First-principles data

Compound  Space group  Case  measured  Method  Result
(010) orthorhombic WZrSi2 surface  #26  5.0 Å film  -  optB88-vdW  near-Fermi-level density of states (DOS, window half-width ≈ 0.2 eV) 0.318 states/eV per atom
zinc-blende AlP  F-43m  (110) surface, 7.8 Å film  bulk AlP (cubic, F-43m): band gap 2.42 eV  PBE0@PBE  theoretical band gap Eg 2.80 eV
rhombohedral TiSn3S4Te4  #160  -  -  PBEsol  near-Fermi-level density of states (DOS, window half-width ≈ 0.4 eV) 0.411 states/eV per atom
(010) orthorhombic Y2GaSn2As surface  #38  4.4 Å film  -  PBE  E_surf 0.64 J/m^2